Simulation summary

compound	space group	method	result
(001) tetragonal ZrGeTe surface	I4/mmm	r²SCAN+rVV10	surface formation energy 0.3 J m-2
LiAgO2	Cmme	DD-r²SCANH with spin-orbit coupling	theoretical energy band gap 2.2 eV